First-principles data

Within HISS, the (010) surface of Co5NiGa6 in Cmmm (6.0 Å film) (remark: doubtful: it includes the strain energy of another functional's geometry) is found to have a surface formation energy of 0.86 J m-2.

Within r2SCAN, the (001) surface of Mg<sub>5</sub>Rh<sub>6</sub>Cu in Immm, #71 (13.0 Å thick film) is found to have a surface formation energy of 1.72 J m-2.

The (10-10) surface of ZrAuIn in P-62m, #189 (6.2 Å thick film) was studied in HSE06 (remark: doubtful: it includes the strain energy of another functional's geometry), where its surface formation energy equals 1.66 J m-2.

Within PBEsol, the (010) surface of LaRuSi<sub>2</sub> in P2<sub>1</sub>/m, #11 (10.2 Å thick film) is found to have a surface formation energy of 1.59 J m-2.

Within r²SCAN+SOC, the (001) surface of PtSbTe in P2<sub>1</sub>3, #198 (13.1 Å thick film) (remark: doubtful: it includes the strain energy of another functional's geometry) is found to have a surface formation energy of 0.38 J m-2.

Within HISS+SOC, the (100) surface of ScTaCo<sub>2</sub>Bi<sub>2</sub> in Pmn2<sub>1</sub>, #31 (6.4 Å thick film) (remark: doubtful: it includes the strain energy of another functional's geometry) is found to have a surface formation energy of 1.65 J m-2.

Within vdW-DF3-opt1, the (100) surface of Ti<sub>2</sub>Ga<sub>3</sub> in P4/m, #83 (21.7 Å thick film) (remark: doubtful: it includes the strain energy of another functional's geometry) is found to have a surface formation energy of 1.79 J m-2.

The (101) surface of Rh<sub>4</sub>PdGa<sub>5</sub> in P4/mmm, #123 (11.6 Å thick film) was studied in r2SCAN (remark: doubtful: it includes the strain energy of another functional's geometry), where its surface formation energy equals 1.94 J m-2.

The (11-20) surface of SrSn<sub>2</sub>Ge<sub>2</sub> in P-3m1, #164 (9.6 Å thick film) was studied in LDA (remark: doubtful: it includes the strain energy of another functional's geometry), where its surface formation energy equals 0.68 J m-2.

Within PET-OMat-S (machine-learned potential), the (11-20) surface of chromium nitride (CrN) in P6<sub>3</sub>/mmc, #194 (4.0 Å thick film) is found to have a surface formation energy of 2.35 J m-2.

Within PBEsol, the (100) surface of CuGe<sub>2</sub>As<sub>3</sub> in Imm2, #44 (7.9 Å thick film) is found to have a surface formation energy of 0.69 J m-2.

Within PBEsol, the (100) surface of MgYSc in P4/nmm (5.0 Å film) is found to have a surface formation energy of 1.17 J m-2.

Within LDA, the (110) surface of Ni<sub>5</sub>Ga<sub>4</sub>Al in P4/mmm, #123 (8.2 Å thick film) (remark: doubtful: it includes the strain energy of another functional's geometry) is found to have a surface formation energy of 1.69 J m-2.

Within r2SCAN, the (110) surface of Hf3ZrCo2 in Pmc21 (11.4 Å film) is found to have a surface formation energy of 2.19 J m-2.

Within PBEsol, the (010) surface plane of WMnAl2O8 in Cmmm, no. 65 (film thickness 9.7 Å) is found to have a surface formation energy of 0.42 J m-2.

The (10-10) surface of TiRuP in P-62m (10.7 Å film) was studied in r2SCAN, where its surface formation energy equals 2.50 J m-2.

The (11-20) surface of Cd2HgZn2Se5 in R3m (8.3 Å film) was studied in r2SCAN, where its surface formation energy equals 0.29 J m-2.

The (11-20) surface of Mn<sub>2</sub>Fe<sub>5</sub>Co in P3m1, #156 (4.9 Å thick film) was studied in PBEsol (remark: doubtful: the cells may differ in a second way, such as a distortion that only some of them made, so their differences needn't come from the stated change), where its surface formation energy equals 3.45 J m-2.

The (100) surface of NbSiSb in P4/nmm, #129 (9.1 Å thick film) was studied in LDA (remark: doubtful: it includes the strain energy of another functional's geometry), where its surface formation energy equals 1.93 J m-2.

Within PET-OMat-S (machine-learned potential), the (010) surface of TaNbMoP<sub>3</sub> in Cm, #8 (9.8 Å thick film) is found to have a surface formation energy of 2.28 J m-2.

The (11-20) surface of Pb<sub>3</sub>SnO<sub>6</sub> in R-3, #148 (11.9 Å thick film) was studied in HSE06, where its surface formation energy equals 0.63 J m-2.

The (111) surface of Ni<sub>8</sub>N in Fm-3m, #225 (12.3 Å thick film) was studied in optPBE-vdW (remark: doubtful: it includes the strain energy of another functional's geometry), where its surface formation energy equals 1.99 J m-2.

Within MACE-MPA-0 (machine-learned potential), the (010) surface of ScAgTe<sub>2</sub>O<sub>8</sub> in Cmmm, #65 (7.1 Å thick film) is found to have a surface formation energy of 0.13 J m-2.

The (10-10) surface of CrNi<sub>5</sub> in P-62m, #189 (14.7 Å thick film) was studied in r2SCAN (remark: doubtful), where its surface formation energy equals 2.56 J m-2.

The (001) surface of BaAsF in Cmcm, #63 (4.3 Å thick film) was studied in optPBE-vdW (remark: doubtful: it includes the strain energy of another functional's geometry), where its surface formation energy equals 0.59 J m-2.

Within HSE06, the (010) surface of Sc<sub>3</sub>CoAg<sub>2</sub> in Cmmm, #65 (13.7 Å thick film) (remark: doubtful: it includes the strain energy of another functional's geometry) is found to have a surface formation energy of 1.37 J m-2.

Within PET-OMat-S (machine-learned potential), the (100) surface of Mg<sub>5</sub>S<sub>4</sub>Se in I4/mmm, #139 (5.6 Å thick film) is found to have a surface formation energy of 0.96 J m-2.

The (11-20) surface of Fe3CoNi in R3m (3.7 Å film) was studied in PBEsol (remark: not the ground state), where its surface formation energy equals 2.69 J m-2.

Within HISS, the (11-20) surface of InAl<sub>4</sub>AsSb<sub>4</sub> in R3m, #160 (4.3 Å thick film) (remark: doubtful: it includes the strain energy of another functional's geometry) is found to have a surface formation energy of 0.50 J m-2.

The (010) surface of strontium metasilicate (SrSiO<sub>3</sub>) in Pna2<sub>1</sub>, #33 (11.3 Å thick film) was studied in PBEsol, where its surface formation energy equals 0.59 J m-2.

The (010) surface of In<sub>3</sub>NAsSb in Cm, #8 (6.1 Å thick film) was studied in r2SCAN, where its surface formation energy equals 0.54 J m-2.

Within HSE06, the (100) surface of Hf<sub>2</sub>Ga<sub>2</sub>Al in Fdd2, #43 (11.6 Å thick film) (remark: doubtful: it includes the strain energy of another functional's geometry) is found to have a surface formation energy of 1.77 J m-2.